{"formula": "cubic BN", "case": "N vacancy next to interstitial H (V_{N}–H_{i}), charge 0, atom: N with 4 B at 1.55 to 1.59 Å, 2.5 Å from the defect", "xc": "HSE06 ΔSCF on r2SCAN geometries", "remark": "such values missed their lab check", "core-level N 1s binding-energy shift (relative to the perfect crystal) [eV]": 0.07}
{"formula": "hydrogen-covered germanium (111) surface", "case": "neutral B atom on Ge's site, surface cell area 1.25 nm²", "xc": "rev-vdW-DF2//r2SCAN+rVV10", "remark": "r2SCAN+rVV10 missed its lab check", "segregation energy from the eighth atomic layer to the top atomic layer (negative if favourable) [eV]": -0.40, "segregation energy from the eighth atomic layer to the second atomic layer (negative if favourable) [eV]": -0.12, "segregation energy from the eighth atomic layer to the third atomic layer (negative if favourable) [eV]": -0.06, "segregation energy from the eighth atomic layer to the fourth atomic layer (negative if favourable) [eV]": 0.00, "segregation energy from the eighth atomic layer to the top atomic layer, with that site's H gone to the gas as ½ H2 (negative if favourable) [eV]": 0.70}
{"formula": "electron-impact cracking of InH2(NH2) gas to InH(NH2)⁺ + H + 2e⁻", "xc": "CCSD(T)//ωB97X-D3(BJ)", "remark": "not checked against measurements; a structure keeps a stray imaginary mode", "thermochemical threshold energy at 0 K [eV]": 9.72}
{"formula": "InGaZnO4 (amorphous, low density, 4.75 g/cm³)", "case": "O vacancy (charge +1)", "xc": "r2SCAN", "remark": "not checked against measurements; a learned potential made the glass; such forms are almost never the stable ones; some sites may ionize in a larger cell", "standard deviation of the whole ESR pattern from In, Ga and H hyperfine splittings (mean over 31 sites) [mT]": 265.7, "standard deviation of the whole ESR pattern from In, Ga and H hyperfine splittings (lowest of 31 sites) [mT]": 53.8, "standard deviation of the whole ESR pattern from In, Ga and H hyperfine splittings (highest of 31 sites) [mT]": 683.4, "scatter (1σ) of the standard deviation of the whole ESR pattern from In, Ga and H hyperfine splittings (over 31 sites) [mT]": 158.7}
{"formula": "gas-phase reaction ZrCp2(NMe2)2 → ZrCp2H(NMe2) + MeN=CH2", "xc": "ωB97M(2)//PBE0-D3(BJ)", "remark": "not checked against measurements", "reaction enthalpy at 298 K [kJ/mol]": 152.6}
{"formula": "Al3CaPd2", "sg": "P6/mmm, #191", "case": "r2SCAN-optimized geometry", "xc": "r2SCAN + SOC + Boltzmann transport with a constant mean free path", "remark": "the same calculation in r2SCAN missed its lab check", "apparent carrier density from the size of the mean Hall coefficient at 295 K [×10²² cm⁻³]": 5.67, "Hall mobility at 295 K per nm of mean free path [cm²/(V s)]": 0.611}
{"formula": "amorphous 2:1:2 indium-gallium-zinc oxide", "case": "O atom (of a hydroxyl; neighbours Ga at 1.91 Å (which has 4 O), Zn at 2.08 Å (5 O), In at 2.57 Å (6 O); H at 0.997 Å; 1.0 Å from the defect) at interstitial H (charge +1; as a hydroxyl; nearest metals Ga at 2.3 Å, Ga at 2.5 Å, Zn at 2.7 Å, Ga at 3.3 Å and In at 3.3 Å), broadened by 1 eV, energy scale aligned to the experimental peak of ZnO", "xc": "r2SCAN with a full core hole", "remark": "such values missed their lab check; a learned potential made the glass; includes a lasting rearrangement of the glass", "onset of the O K-edge absorption (where the cross-section reaches 0.25 Mb) [eV]": 533.88, "centroid of the O K-edge absorption (over 528 to 548 eV) [eV]": 539.63, "peak energy of the O K-edge absorption (1st of 2 peaks) [eV]": 538.8, "peak energy of the O K-edge absorption (2nd of 2 peaks) [eV]": 543.9}
{"formula": "a single Mo adatom on bare TiC(100)", "xc": "rev-vdW-DF2", "remark": "the same calculation in r2SCAN+rVV10 missed its lab check on barriers", "hopping diffusion barrier in the easiest direction [eV]": 0.997}